Crystal & Symmetry & Method & Result \\
\hline
InAlCl6 & No. 5 & MACE-MPA-0+D3(BJ) (machine-learned potential) & Hill shear modulus 9.92 GPa; VRH-averaged elastic modulus E 25.04 GPa; VRH Poisson's ratio 0.262 \\
Ba4GaTaO8 & No. 65 & PBEsol & Hill shear modulus 50.23 GPa; VRH-averaged elastic modulus E 130.8 GPa; VRH Poisson's ratio 0.302 \\
Sn2GeSi3N8 & No. 9 & PBEsol & Hill shear modulus 81.45 GPa; VRH-averaged elastic modulus E 210.8 GPa; max. Γ phonon freq. (computed cell) 977.9 1/cm; mixing enthalpy with respect to Cc Ge3Si3N8 and Cc Sn3Si3N8 -22.60 meV/atom; VRH Poisson's ratio 0.294; Vickers hardness H_V from an empirical formula 12.30 GPa \\
Sc5SiS4 & I4/m & PET-MAD-S 1.6 (machine-learned potential) & Hill shear modulus 64.14 GPa; VRH-averaged elastic modulus E 155.5 GPa; single-crystal elastic constant C11 196.0 GPa; single-crystal elastic constant C12 45.40 GPa; single-crystal elastic constant C13 25.25 GPa; single-crystal elastic constant C33 226.5 GPa \\